First-principles data

bare AlN(10-10), Cl atom (in Cl4Si2; bonded to Si, and to Al of the surface; one of 2 alike) of reacted Si2Cl6 (split into Cl4Si2 (on Al and N) and 2 × Cl (on Al)), coverage 1.08 per nm²
functional: HSE06 ΔSCF on r2SCAN+rVV10 geometries
remark: its lab check passed, but had no case like this; other products may be lower
core-level Cl 2p3/2 binding energy (from the vacuum level of the adsorbate-free surface, calibrated to one measured line): 205.47 eV

monoclinic HfO2(001) hydroxylated to 7.6 bridged OH groups/nm², Cl atom (bonded to Al, and to Hf of the surface) of intact adsorbed AlCl3, coverage 0.95 per nm²
functional: r2SCAN ΔSCF on r2SCAN+rVV10 geometries
remark: its lab check passed, but had no case like this; at best metastable, as a reacted form is lower
core-level Cl 2p3/2 binding energy (from the vacuum level of the adsorbate-free surface, calibrated to one measured line): 204.43 eV

ZnO(0001) (wurtzite, hydroxylated, 5.6 bridging OH/nm²), Cl atom (bonded to Cl, and to O of the surface) of intact adsorbed Cl2, coverage 0.92 per nm²
functional: HSE06 ΔSCF on r2SCAN+rVV10 geometries
remark: its lab check passed, but had no case like this; the slab has an unscreened polarization field; partly dissociated, with a bond stretched by over 18%; the slab's own field lowers the top's lines by roughly 0.2 eV against the substrate's; at best metastable, as a reacted form is lower; a bond of the surface opens; less sure, as electrons probably drifted into a level that the hole pulls down
core-level Cl 2p3/2 binding energy (from the vacuum level of the adsorbate-free surface, calibrated to one measured line): 203.92 eV

Al2O3(0001) (α phase, hydroxylated, terminal OH: 5.1 nm⁻², bridging OH: 5.1 nm⁻²), Cl atom (bonded to Al of the surface; accepting an H bond from O) of reacted SiH2Cl2 (split into ClH3OSi (with OH from the slab, with no bond to the surface) and Cl (on Al)), coverage 0.73 per nm²
functional: HSE06 ΔSCF on r2SCAN+rVV10 geometries
remark: its lab check passed, but had no case like this; other products may be lower
core-level Cl 2p3/2 binding energy (from the vacuum level of the adsorbate-free surface, calibrated to one measured line): 204.59 eV

hydroxylated hexagonal La2O3(0001) with a surface OH concentration of 10.0 × 10¹⁴ cm⁻², Cl atom (in AlCl; bonded to Al) of the adsorbed product of the step O-H* + O-AlMeCl* → (O)2AlCl* + CH4 (earlier: AlMe2Cl monomer binds at O-H and loses Me as CH4), coverage 0.83 per nm²
functional: HSE06 ΔSCF on r2SCAN+rVV10 geometries
remark: its lab check passed, but had no case like this; one of several forms of this termination; the surface is metastable, as it has a lower form; the product may have lower forms; a little less sure, as it converged slowly
core-level Cl 2p3/2 binding energy (from the vacuum level of the adsorbate-free surface, calibrated to one measured line): 202.56 eV

clean Ni(111), Cl atom (in Cl4Mo; bonded to Mo, and to Ni of the surface; one of 2 alike) of the adsorbed product of the step MoCl5 → MoCl4* + Cl*, coverage 1.20 per nm²
functional: r2SCAN ΔSCF on r2SCAN+rVV10 geometries
remark: its lab check passed, but had no case like this; the product may have lower forms
core-level Cl 2p3/2 binding energy (from the Fermi level, calibrated to one measured line): 198.40 eV

Si0.5Ge0.5(001) channel strained to Si with HfO2/SiO2 as gate dielectric, added Cl atom (bonded to 1 Si at 2.07 Å; 0.4 Å into the amorphous SiO2 from the Si0.5Ge0.5/SiO2 interface at the channel's upper face) at a Si dangling bond (backed by one Ge, one O and one Si) with added Cl (charge 0; 0.2 Å into the Si0.5Ge0.5 from the Si0.5Ge0.5/SiO2 interface at the channel's upper face) in a stack
functional: PBEsol ΔSCF on HSE06 geometries
remark: atoms' shifts narrowly missed their lab check; one small model of the interface; the alloy is an ordered stand-in
core-level Cl 2p3/2 binding energy (from the valence band maximum of Si0.5Ge0.5, calibrated to one measured line): 199.31 eV

clean Al(111), Cl atom (bonded to Ta, and to Al of the surface; Cl-Ta 2.50 Å, Cl-surface Al 2.32 Å; one of 2 alike) of intact adsorbed TaCl5, coverage 0.91 per nm²
functional: r2SCAN ΔSCF on r2SCAN+rVV10 geometries
remark: its lab check passed, but had no case like this
core-level Cl 2p3/2 binding energy (from the Fermi level, calibrated to one measured line): 199.05 eV

clean Rh(111), Cl atom (bonded to W) of intact adsorbed WCl5, coverage 1.01 per nm²
functional: PBEsol ΔSCF on r2SCAN+rVV10 geometries
remark: its lab check passed, but had no case like this; includes a rearrangement of the slab; may be in another magnetic state; at best metastable, as a reacted form is lower; a charge-transfer final state, so the main line may lie higher
core-level Cl 2p3/2 binding energy (from the Fermi level, calibrated to one measured line): 197.77 eV

(101) surface of α-cristobalite SiO2 with a single-silanol density of 4.9 nm⁻², Cl atom (in Cl2HOV; bonded to V; one of 2 alike) of the adsorbed product of the step O-VCl3* + H2O + H2O → O-VCl2(OH)* + HCl + H2O (earlier: VCl4 binds at O-H and loses Cl as HCl), coverage 0.61 per nm²
functional: HSE06 ΔSCF on r2SCAN+rVV10 geometries
remark: its lab check passed, but had no case like this; the product may have lower forms
core-level Cl 2p3/2 binding energy (from the vacuum level of the adsorbate-free surface, calibrated to one measured line): 204.55 eV

clean Mo(110), Cl atom (bonded to 3 Mo of the surface; one of 2 alike) of reacted AlMeCl2 (split into CH3Al (on Mo) and 2 × Cl (on Mo)), coverage 0.89 per nm²
functional: RPBE ΔSCF on r2SCAN+rVV10 geometries
remark: its lab check passed, but had no case like this; other products may be lower
core-level Cl 2p3/2 binding energy (from the Fermi level, calibrated to one measured line): 199.50 eV

HfO2 on Ge(001), added Cl atom (bonded to 1 Ge at 2.11 Å; 0.9 Å into the amorphous HfO2 from the interface) at a Ge dangling bond (backed by two Ge and one O) with added Cl (charge 0; 0.1 Å into the amorphous HfO2 from the interface) in a stack
functional: PBEsol ΔSCF on HSE06 geometries
remark: atoms' shifts narrowly missed their lab check; one small model of the interface
core-level Cl 2p3/2 binding energy (from the valence band maximum of Ge, calibrated to one measured line): 198.74 eV